The neutral P vacancy (VP) (site 5 of 7) in Al2 Ga6 N1 P7 [Pm, #6] (32-atom cell) was studied in DFT-PBEsol (remark: doubtful), where its total spin magnetic moment of the cell equals 0.333 μ_B and its largest local spin magnetic moment μ_spin equals 0.047 μ_B.
The neutral Sc vacancy (VSc) in O12 Re1 Sc6 [R-3, #148] (38-atom cell) was studied in DFT-r2SCAN (remark: doubtful: the cell isn't fully relaxed), where its total spin magnetic moment of the cell equals 1 μ_B and its largest local spin magnetic moment μ_spin equals 0.468 μ_B.
Zr on the vanadium site (Zr(V)) (site 1 of 2) in Nb2 O11 Sr1 V2 [Cm, #8] (1 in 4) was studied in DFT-PBEsol, where its total spin magnetic moment of the cell equals 0.999 μ_B and its largest local spin magnetic moment μ_spin equals 0.381 μ_B.
N on the O site (NO) (site 2 of 4) in B1 F3 Na2 O4 S1 [P-1, #2] (12.5% N) was studied in WC, where its total spin magnetic moment of the cell equals 1 μ_B and its largest local spin magnetic moment μ_spin equals 0.769 μ_B.
In substituting for Cd in CdSnZn2O4 [Pm] (1 in 4) was studied in r2SCAN+rVV10 (remark: doubtful: the moment doesn't fit the electron count, so bands are partly filled on this k-mesh), where its total spin magnetic moment of the cell equals 0.556 μ_B and its largest local spin magnetic moment μ_spin equals 0.030 μ_B.
Within r2SCAN+rVV10, the neutral K vacancy (VK) in K2 S4 Sr1 Zn2 [C2/m, #12] (27-atom cell) (remark: doubtful: the moment doesn't fit the electron count, so bands are partly filled on this k-mesh) is found to have a total spin magnetic moment of the cell of 0.549 μ_B and a largest local spin magnetic moment μ_spin of 0.070 μ_B.
Within DFT-PBEsol, a neutral Br vacancy in vacancy-ordered double perovskite Cs2TeBr6 [Fm-3m] (36-atom cell) is found to have a total spin magnetic moment of the cell of 1 μ_B and a largest local spin magnetic moment μ_spin of 0.345 μ_B.
Within DFT-r2SCAN, the neutral In vacancy (VIn) (site 1 of 4) in As1 Ga1 In2 P2 [Pm, #6] (24-atom cell) (remark: doubtful: the moment doesn't fit the electron count, so bands are partly filled on this k-mesh) is found to have a total spin magnetic moment of the cell of 0.822 μ_B and a largest local spin magnetic moment μ_spin of 0.422 μ_B.
Fe on the Ga site (FeGa) (site 1 of 6) in Ga6 Se5 Te1 [P3m1, #156] (1 in 18) was studied in TM (remark: doubtful: the moment doesn't fit the electron count, so bands are partly filled on this k-mesh), where its total spin magnetic moment of the cell equals 4.633 μ_B and its largest local spin magnetic moment μ_spin equals 3.427 μ_B.
Sc on the Ti site (ScTi) in F5 O1 Ti2 [Imm2, #44] (1 in 8) was studied in HISS, where its total spin magnetic moment of the cell equals 3 μ_B.
Within DFT-HSE06, Ca on the Ba site (CaBa) in Ba3 Mn1 N3 [P63/m, #176] (1 in 12) (remark: doubtful) is found to have a total spin magnetic moment of the cell of 5.002 μ_B.
Au on the Cd site (AuCd) (site 1 of 3) in ordered Cd0.6Zn0.4S0.8Te0.2 [C2, #5] (1 in 9) was studied in DFT (LDA) (remark: doubtful), where its total spin magnetic moment of the cell equals 0.466 μ_B and its largest local spin magnetic moment μ_spin equals 0.120 μ_B.
The neutral Te vacancy (VTe) (4-fold site) in Cu2 S1 Te2 Zr1 [P-1, #2] (24-atom cell) was studied in DFT (LDA), where its total spin magnetic moment of the cell equals 0.000 μ_B and its largest local spin magnetic moment μ_spin equals 0.000 μ_B.
Within DFT-r2SCAN, the neutral O vacancy (VO) (site 6 of 8) in ordered AlTa0.5Nb0.5O4 [Cm, #8] (36-atom cell) is found to have a total spin magnetic moment of the cell of 2 μ_B and a largest local spin magnetic moment μ_spin of 0.514 μ_B.
Ba substituting for Lu in Lu2Si2O7 [C2/m] (1 in 6) was studied in MS0, where its total spin magnetic moment of the cell equals 1 μ_B and its largest local spin magnetic moment μ_spin equals 0.189 μ_B.
Ge on the N site (GeN) in antiperovskite Sr3NBi (1 in 7) was studied in DFT-PBEsol (remark: doubtful), where its total spin magnetic moment of the cell equals 0.185 μ_B and its largest local spin magnetic moment μ_spin equals 0.059 μ_B.
Hg substituting for Li in RbLiCrO4 [P63] (1 in 6) was studied in DFT-r2SCAN, where its total spin magnetic moment of the cell equals 1 μ_B and its largest local spin magnetic moment μ_spin equals 0.179 μ_B.
As on the O site (AsO) (site 2 of 2) in palladium sulfate (PdSO4) [C2/c, #15] (1 in 32) was studied in DFT-PBEsol, where its total spin magnetic moment of the cell equals 1 μ_B and its largest local spin magnetic moment μ_spin equals 0.325 μ_B.
Within rVV10, the neutral In vacancy (VIn) (site 2 of 4) in ordered In0.5Ga0.5S0.125Se0.875 [Cm, #8] (48-atom cell) (remark: doubtful: it relaxed to a cell whose proportions differ from the given one's by over 8%) is found to have a total spin magnetic moment of the cell of 0.121 μ_B and a largest local spin magnetic moment μ_spin of 0.034 μ_B.
Pt substituting for W in hexagonal WO3 [P6/mmm] (11.1% Pt) was studied in CAM-B3LYP, where its total spin magnetic moment of the cell equals 2 μ_B.
Within DFT (LDA), Ru substituting for Tc in TcCl3 [R-3m] (1 in 6) is found to have a total spin magnetic moment of the cell of 1 μ_B and a largest local spin magnetic moment μ_spin of 0.319 μ_B.
Ge substituting for Al (site 1 of 5) in InAl5AsSb5 [P3m1] (1 in 20) was studied in r2SCAN+rVV10 (remark: doubtful: the moment doesn't fit the electron count, so bands are partly filled on this k-mesh), where its total spin magnetic moment of the cell equals 0.555 μ_B and its largest local spin magnetic moment μ_spin equals 0.086 μ_B.
Si on the Ni site (SiNi) in ilmenite nickel(II) titanate (1 in 8) was studied in BEEF-vdW (remark: not the ground state), where its total spin magnetic moment of the cell equals 12 μ_B and its largest local spin magnetic moment μ_spin equals 1.421 μ_B.
A neutral Mg-on-Hf antisite defect (MgHf) in Hf1 Mg2 O4 [I41/amd, #141] (28-atom cell) was studied in DFT (LDA), where its total spin magnetic moment of the cell equals 0.001 μ_B and its largest local spin magnetic moment μ_spin equals 0.000 μ_B.